{"formula": "Si-terminated MnP-type RhSi(011) with Ga substituted for one Rh atom 0.8 Å below the surface", "case": "axis convention b < a < c", "xc": "rev-vdW-DF2", "Δz of Ga from the topmost clean-surface atoms (positive outward) [angstrom]": -0.59, "Ga displacement from the ideal lattice site [angstrom]": 0.31, "nearest Ga–Si separation [angstrom]": 2.49, "nearest Ga–Rh separation [angstrom]": 2.71, "Bader charge on Ga [e]": 0.32, "largest atomic displacement in the host lattice [angstrom]": 0.37}
{"formula": "Pca2₁ Hf₀.₅Zr₀.₅O₂ with 3.12% Y on cation sites and 1.56% H on anion sites", "case": "zero stress, one Zr₁₆Hf₁₅YO₆₃H special quasirandom structure (SQS)", "xc": "r²SCAN", "one third of the trace of the static dielectric tensor at fixed strain": 23.6, "εaa(0) at fixed strain, a being the long axis": 20.4, "ε22(0), electronic plus ionic, at fixed strain": 25.4, "εc at fixed strain (static, polar axis)": 25.1}
{"formula": "bare W(110)", "case": "reaction HfCp(NMe2)3 → C11H22HfN3* + H* (by C-H scission; HfCp(NMe2)3 = (cyclopentadienyl)tris(dimethylamido)hafnium) at a full inhibitor layer of trichloro(propyl)silane (bound by Si(nPr)Cl3 → SiC3H7* + 3 Cl*; 1.3 per nm²), 1.48 nm² cell", "xc": "optB88-vdW//r2SCAN+rVV10", "remark": "not checked against measurements; the inhibitors move aside, over an unknown barrier", "ETS relative to the separated reactants [eV]": -0.47, "ΔE‡ (from the adsorbed state) [eV]": 0.66, "ETS(inhibited) − ETS(uninhibited), each at its best site [eV]": 2.05, "reaction energy from the separated reactants to the adsorbed products [eV]": -1.41}
{"formula": "gaseous GaH(OMe)2⁺", "case": "doublet, rearranged, cation of: hydridodimethoxogallium", "xc": "ωB97X-D3(BJ)", "Hirshfeld atomic charge of Ga [e]": 0.79, "Hirshfeld ρs(Ga)": 0.03}
{"formula": "titanium mononitride", "sg": "Fm3̄m", "case": "I trapped at a vacancy of N", "xc": "r²SCAN", "remark": "not checked against measurements; the small cell strains the interstitial, raising its energy; the small cell strains the trapped impurity, raising its energy", "log10 of the vacancy-to-host-atom ratio at which half of the iodine is trapped at 100 °C": -87.2, "log10 of the vacancy-to-host-atom ratio at which half of the iodine is trapped at 400 °C": -48.0, "log10 of the vacancy-to-host-atom ratio at which half of the iodine is trapped at 800 °C": -29.8}
{"formula": "clean Mo(110)", "case": "MoCl5 adsorbed on a full inhibitor layer of acetylacetone (enol) (bound by Hacac → C5H7O2* + ½ H2; 3.3 per nm²), less one molecule per cell,, at a gas pressure of 10 Pa, in a 1.54 nm² simulation cell", "xc": "transition-state theory on r2SCAN+rVV10", "remark": "not checked against measurements; with estimated vibrations", "log10(θ) at adsorption-desorption equilibrium for the intact molecule, 400 °C, reactions ignored": 0.0}
{"formula": "amorphous Ta2O5 with 4.7 OH per nm²", "case": "reaction [C5H7O2]* + HfCl4 → Cl* + [C5H7O2]HfCl3* at a full inhibitor layer of acetylacetone (enol) (bound by Hacac + OH* → C5H7O2* + H2O; 3.1 per nm²), less one molecule per cell,, 1.27 nm² cell", "xc": "ωB97M-V//r2SCAN+rVV10", "remark": "not checked against measurements; a higher saddle may lie on the way; from a constrained structure, not a true saddle; one patch of a glass that a learned potential made; the slab has a lower form", "ETS relative to the separated reactants [eV]": -1.07, "ΔE‡ (from the adsorbed state) [eV]": 1.64}
{"formula": "monoclinic hafnium dioxide", "case": "interstitial ruthenium atom, N↑ − N↓ equivalent to 2 μB at q = +4 and 1 μB at q = +3", "xc": "r²SCAN", "remark": "an unsure charge correction; such values missed their lab check", "lattice relaxation energy in charge state +4, starting from the relaxed structure of charge state +3 [eV]": 0.82, "Huang–Rhys factor in charge state +4, starting from the geometry of charge state +3": 20, "accepting-mode phonon energy ħΩ for charge state +4, along the +4/+3 configuration coordinate [meV]": 32, "lattice relaxation energy in charge state +3, starting from the relaxed structure of charge state +4 [eV]": 0.89, "Huang–Rhys factor in charge state +3, starting from the geometry of charge state +4": 22, "accepting-mode phonon energy ħΩ for charge state +3, along the +4/+3 configuration coordinate [meV]": 33}
{"formula": "amorphous SiO₂ surface bearing 4.1 OH groups per nm²", "case": "reaction O-H* + Hf(NMe2)4 → O-Hf(NMe2)3* + HNMe2 (Hf(NMe2)4 = tetrakis(dimethylamido)hafnium) at a full inhibitor layer of methanesulfonic acid (bound by MeSO3H + OH* → CH3SO3* + H2O; 3.4 per nm²), at a gas pressure of 10 Pa, in a 1.45 nm² simulation cell", "xc": "transition-state theory on optB88-vdW//r2SCAN+rVV10", "remark": "not checked against measurements; from a constrained structure, not a true saddle; one patch of a glass that a learned potential made; the slab has a lower form; with estimated vibrations", "lg(r_net / s⁻¹) per site, competing pathways excluded, T = 150 °C": -13.3, "lg(r_net / s⁻¹) per site, competing pathways excluded, T = 250 °C": -11.8, "lg(r_net / s⁻¹) per site, competing pathways excluded, T = 350 °C": -10.7}
{"formula": "SiClF₂_ad → SiClF_ad + F_ad on TiSi₂(021) (C49 phase, Si termination, axes b > c > a)", "xc": "optB88-vdW//rev-vdW-DF2", "remark": "not checked against measurements", "ΔEr (each adsorbed species calculated separately) [eV]": 0.09}
{"formula": "amorphous In-Zn mixed oxide with a molar In-to-Zn ratio of 5:1", "case": "O atom (bonded to 2 In and 1 Zn at 1.92 to 2.07 Å), pristine, quenched model 1", "xc": "HSE06 on r2SCAN geometries", "remark": "such values missed their lab check; a learned potential made the glass; the sign means little, as η is near 1", "oxygen-17 quadrupolar coupling C_Q [MHz]": 4.92}
{"formula": "SiH₂I₂* → SiHI₂* + H* on Co/Si-terminated CoSi(100)", "xc": "harmonic transition-state theory on rev-vdW-DF2", "remark": "this method missed its lab check on barriers; an adsorbate has partly split; it probably has a faster way to split; an earlier saddle may be higher", "decadic logarithm of the forward rate coefficient in s⁻¹ at 200 °C": 6.7, "decadic logarithm of the forward rate coefficient in s⁻¹ at 300 °C": 7.8, "decadic logarithm of the forward rate coefficient in s⁻¹ at 400 °C": 8.6}